formula  symmetry  functional  result
orthorhombic Sn$_{2}$CdBeSb$_{2}$As$_{2}$  Fmm2  revTPSS  electronic density of states near the Fermi level (within about 0.4 eV) 0.121 states/eV per atom
Sn4SSe2Te  Pmm2  LDA (VWN)  calculated band gap 0.0 eV